First-principles data

- (111) face of bare iridium, ordered monolayer of the carboxylic acid C7H6O2 (R-COOH → RCOO* + ½ H2, R = phenyl), 5.24 × 10¹⁴ molecules/cm², 2 per cell: r2SCAN+rVV10 on rev-vdW-DF2 geometries (remark: not checked against measurements) work function of the unfunctionalized surface 5.65 eV
- (111) face of bare silver, ordered monolayer of the thiol C6HF5S (R-SH → RS* + ½ H2, R = pentafluorophenyl), 3.47 × 10¹⁴ molecules/cm², 2 per cell: rev-vdW-DF2 (remark: not checked against measurements) work function of the unfunctionalized surface 4.78 eV
- bare tetragonal W2N(001), of the β-Mo2N type, ordered monolayer of the amine C4H11N (R-NH2 → RNH2*, R = butyl), 3.64 molecules per nm², 2 per cell: BEEF-vdW on rev-vdW-DF2 geometries (remark: not checked against measurements) work function of the unfunctionalized surface 4.18 eV
- (110) face of bare copper, ordered monolayer of the carboxylic acid C13H26O2 (R-COOH → RCOO* + ½ H2, R = dodecyl), 4.46 × 10¹⁴ molecules/cm², 2 per cell: r2SCAN+rVV10 on rev-vdW-DF2 geometries (remark: not checked against measurements) work function of the unfunctionalized surface 4.56 eV
- (110) face of bare tantalum, ordered monolayer of the carboxylic acid C7H6O2 (R-COOH → RCOO* + ½ H2, R = phenyl), 4.35 × 10¹⁴ molecules/cm², 2 per cell: optB88-vdW on rev-vdW-DF2 geometries (remark: not checked against measurements; noisy by about 0.05 eV) work function of the unfunctionalized surface 4.99 eV
- (111) face of bare aluminum, ordered monolayer of the alcohol C4H10O (R-OH → RO* + ½ H2, R = butyl), 3.63 × 10¹⁴ molecules/cm², 1 per cell: rev-vdW-DF2 (remark: not checked against measurements) work function of the unfunctionalized surface 4.25 eV
- (111) face of bare palladium, ordered monolayer of the phosphonic acid C8H19O3P (R-PO(OH)2 → RPO3H* + ½ H2, R = octyl), 3.81 × 10¹⁴ molecules/cm², 1 per cell: rev-vdW-DF2 (remark: not checked against measurements; r2SCAN+rVV10's magnetism here may be an artefact) work function of the unfunctionalized surface 5.60 eV
- bare Ni(111), ordered monolayer of the thiol C6HF5S (R-SH → RS* + ½ H2, R = pentafluorophenyl), 2.75 molecules per nm², 1 per cell: r2SCAN+rVV10 on rev-vdW-DF2 geometries (remark: not checked against measurements) work function of the unfunctionalized surface 5.01 eV
- bare Co(0001), ordered monolayer of the phosphonic acid C10H6F17O3P (R-PO(OH)2 → RPO3H* + ½ H2, R = 1H,1H,2H,2H-perfluorodecyl), 2.72 molecules per nm², 1 per cell: optB88-vdW on rev-vdW-DF2 geometries (remark: not checked against measurements; noisy by about 0.05 eV) work function of the unfunctionalized surface 5.23 eV
- bare RuO2(110), ordered monolayer of the thiol C8H18S (R-SH → RS* + H*, R = octyl, H* on a surface anion), 3.4 molecules per nm², 2 per cell: rev-vdW-DF2 (remark: not checked against measurements; r2SCAN+rVV10's magnetism here may be an artefact) work function of the unfunctionalized surface 5.68 eV